r²SCAN predicts that Sr6Si2O in P2_1/c has a density of 3.51 g/cm^3, an energy relative to the most stable decomposition products of 72 meV/atom and a cohesive energy of the solid of 3.46 eV per atom.
r²SCAN gives MgPd5Bi in P4/mmm a density of 10.41 g/cm^3, an energy relative to the most stable decomposition products of 10 meV/atom, a cohesive energy of the solid of 3.88 eV per atom and a DOS(EF) of 0.36 per eV per atom.
r²SCAN with independent particles and HSE06's gap, where absorption reaches 1 per μm predicts that chalcopyrite silver indium disulfide (gap: HSE06, wavelength: 589, thickness: 500) has a photon energy at α = 1 × 10⁴ cm⁻¹ of 1.58 eV.
r²SCAN+U gives a neutral O vacancy in PX-phase lead titanium oxide (O-rich) a defect formation energy of 4.8 eV.
G0W0@r²SCAN (with r²SCAN's spin-orbit coupling added) gives ordered CdTe0.5Se0.25S0.25 in I-42m a calculated Eg^dir (G0W0+SOC) of 1.40 eV and a calculated ΔEg (direct minus fundamental, SOC-corrected G0W0) of 0.00 eV.
r²SCAN gives Bi2Ti2O7 in Fd-3m a volume of 12 Å3/atom.
r²SCAN+rVV10 gives chalcopyrite silver aluminum ditelluride a minimum directional electron effective mass of 0.14 m₀, a heaviest principal electron mass of 0.15 m₀, a vertical energy gap from the conduction band edge to the next band up of 0.49 eV, a minimum energy separation to the next conduction band for states near the CBM of 0.42 eV, an absolute CBM offset between spin channels of 0.00 eV and a hole effective mass in the lightest direction of 0.41 m₀.
r²SCAN+rVV10 gives GaCoFe3 in Cm a net spin moment of 1.9 μ_B/atom.